Computed values

Compound; System; Functional; Remark; Lower limit of log10 of the uptake rate on nitrided Si over that on SiO2 (150 °C); Upper limit of log10 of the uptake rate on nitrided Si over that on SiO2 (150 °C)
Si(100)-(2×1), with one NH2 and one H on each dimer, and every NH2 on the same side of the row versus amorphous SiO2 with 4.1 OH per nm²; initial uptake of HfCl4 with no inhibitor, 10 Pa precursor partial pressure; transition-state theory on rev-vdW-DF2//r²SCAN+rVV10 (no better than guessing on published processes); "this method missed its lab check on sticking probabilities; first steps on ideal surfaces, not a film's selectivity; one patch of a glass that a learned potential made; the limits are for a further step that takes 1 s or no time; the slab has a lower form; this approach missed its lab check on selectivity; uptake on nitrided Si is rough"; -2.1; 0.1